DFT results

hcp Cd [P6₃/mmc] by DFT (PBEsol) (remark: doubtful: the k-mesh, or the interpolation on it, may be too coarse) → phonon-limited in-plane resistivity ρab at room temperature 8.380 μΩ·cm, phonon-limited resistivity along the c axis at room temperature 7.830 μΩ·cm, λ 0.455, electronic mean free path ℓ at room temperature 14.47 nm; vs measured: resistivity 6.8 μΩ cm (in the basal plane, 298 K), resistivity 7.79 μΩ cm (hcp, along c, 298 K), electron–phonon coupling constant 0.4 (recommended thermodynamic lambda)
TaRu₂Ti [P4/mmm] by DFT (PBEsol) → calculated electronic band gap 0.0 eV
rock-salt BaS [Fm-3m], -2.4% biaxial strain in the (110) plane, other dimensions held by vdW-DF-cx → E_strained − E_unstrained 13.62 meV/atom, mean in-plane stress (negative in compression) -2.975 GPa
GeSiC₂ [P4̄m2], (100) plane strained biaxially by -1% by GFN1-xTB (tight binding) → average volume per atom 12 Å3/atom